Q: What does PET-OMat-S+D3(BJ) (machine-learned potential) give for a 2D sheet of monoclinic AlCl3 (aluminum chloride) [C2/m] (3 monolayers)?
A: The cleavage energy is 0.20 J/m2.